DFT results

Formula & Space group & System & Theory & Remark & Result \\
\hline
Hf5Zn3 & P4/mmm & - & MACE-MPA-0 (machine-learned potential) & without LO-TO splitting & highest Γ-point phonon frequency 155 cm⁻¹ \\
TaCu5 & P-62m & +2% uniaxial strain along [0001] & r2SCAN meta-GGA & - & average transverse strain -0.402 % \\